CH3C(CH2)CH2 adsorbed on Al/Ni-terminated NiAl(110) by rev-vdW-DF2 -> net Bader charge of the adsorbate -0.71 e, ΔΦ upon adsorption (1 adsorbate per 0.94 nm²) -0.66 eV, maximum harmonic vibrational wavenumber of the adsorbate 3082 cm^-1
AsH3 adsorbed on bare rutile TiO2(110), coverage 0.87 per nm², intact by HSE06-D3//r²SCAN+rVV10 (remark: not checked against measurements; depends on the slab's thickness) -> adsorbate binding energy Eb (more negative = stronger binding) -0.86 eV
freestanding monolayer 2H-MoS2 with CH2 at the S site by rev-vdW-DF2 (remark: not checked against measurements) -> formation energy when neutral (from graphite, H2 gas and α-S) 2.19 eV
splitting of chemisorbed AlH(CH3) into adsorbed Al(CH3) and a hydrogen adatom on Al-terminated RuAl(100) by RPBE//rev-vdW-DF2 (remark: this method puts whole depositions too far uphill) -> reaction energy with each species adsorbed separately 0.69 eV
bare Cu(111) surface, reaction Ru(EtCp)2 → C14H17Ru* + H* (by C-H scission; Ru(EtCp)2 = bis(ethylcyclopentadienyl)ruthenium) at a full inhibitor layer of acetylacetone (enol) (bound by Hacac → C5H7O2* + ½ H2; 2.7 per nm²), less one molecule per cell,, 1.48 nm² cell by optB88-vdW//r²SCAN+rVV10 (remark: not checked against measurements; the inhibitors move aside, over an unknown barrier) -> ΔETS (vs. separated reactants) 0.93 eV, reaction barrier from the adsorbed state 2.05 eV, transition-state energy difference between the inhibited and uninhibited surfaces (inhibited − uninhibited, each at its best site) 0.76 eV, reaction energy with the products still adsorbed, referenced to the separated reactants 0.41 eV
tetragonal barium metatitanate (space group P4mm), substitutional Y impurity at the Ba site by DD-RSH-CAM (remark: the perfect host is probably unstable at 0 K; this method missed its lab check on levels) -> PL band width W(300 K) for hole capture by the 0 state 0.75 eV
amorphous 1:3:6 indium-gallium-zinc oxide, O atom (bonded to 2 Ga and 2 Zn; 2.66 Å from the defect) at an O vacancy holding one H (charge -1; as H on metal; the missing O was bonded to 1 In, 1 Ga and 2 Zn; nearest metals Ga at 1.9 Å, Zn at 2.0 Å, Zn at 2.3 Å, In at 2.9 Å and Zn at 3.5 Å) by HSE06 on r²SCAN geometries (remark: such values missed their lab check; a learned potential made the glass; it may ionize in a larger cell; metals trap two of the electrons, and in HSE06 such forms are almost never as stable as charge +1) -> C_Q(¹⁷O) -3.17 MHz
methyl-terminated OSG (SiCOH) with Me/Si ≈ 0.33 (Si30C10O55H30 cell), reaction Si-CH3 + HCl → Si-Cl + CH4 of one molecule with one Si-CH3 bond, lowest found in a search over such bonds by r²SCAN+rVV10 (remark: this method missed its lab check on reaction energies; the glass is a bond-switching model) -> reaction energy E_rxn (w.r.t. the isolated molecule and bare glass, by-product outgassed, negative if downhill) -1.03 eV
wurtzite AlN with La on 16.7% of the cation sites, (0001) film at +3% biaxial strain, one quasi-random Al40La8N48 cell, lowest unconstrained path found for polarization reversal in 48 formula units by DFT (LDA) (remark: not checked against measurements) -> polarization switching barrier 40.0 meV per formula unit
amorphous Si:H at 10 at.% H concentration (cell composition H12Si108), one CH4 molecule, at one cell's bottleneck, centred 1 Å from the nearest atom of the undisturbed glass, closest contact H to Si 2.10 Å by rev-vdW-DF2 on r²SCAN+rVV10 geometries (remark: not checked against measurements; a learned potential made the glass; bonds of the glass change; what the saddle joins is unconfirmed; the barrier is only a lower bound for its path; one of the path's saddles is unconfirmed, so the barrier may be too low; a lower path may be missing) -> permeation activation energy EP (maximum along the most favorable pathway through the glass, measured from the free gas) 4.56 eV, activation energy for diffusion, from the most stable site to the top of the easiest path through the glass 4.88 eV
gas-phase dissociative electron attachment e⁻ + MoMeCl → MoMe + Cl⁻ by B2GP-PLYP-D3(BJ)//ωB97X-D3(BJ) (remark: not checked against measurements) -> thermochemical threshold at 0 K 0.55 eV
diamond cubic elemental silicon, substitutional Zr atom, neutral, Zr relaxed off the site, 1e20 defects/cm³ by HSE06 (partly with r²SCAN force constants) + T-matrix and Boltzmann transport (remark: the same calculation in r2SCAN missed its lab check; from a small supercell, whose images affect the defect strongly) -> 300 K lattice thermal conductivity with phonon MFPs boundary-limited to 20 nm 11.6 W/m-K, 300 K lattice thermal conductivity with phonon MFPs boundary-limited to 100 nm 19.5 W/m-K, 300 K lattice thermal conductivity with phonon MFPs boundary-limited to 1000 nm 28.9 W/m-K